Computed values

At the harmonic transition-state theory on optB88-vdW//rev-vdW-DF2 level, Ta(NH2)F2_ads → Ta(HF)(NH)F_ads on TaN(10-11) (ε phase, N surface termination) (remark: the same calculation in rev-vdW-DF2 missed its lab check on barriers) shows a log10 of the rate constant of the forward reaction in s⁻¹ at 200 °C of -7.8, a log10 of the rate constant of the forward reaction in s⁻¹ at 300 °C of -4.0, a log10 of the rate constant of the forward reaction in s⁻¹ at 400 °C of -1.4 and a log10 k_r (s⁻¹) for the reverse reaction at 300 °C of 8.5.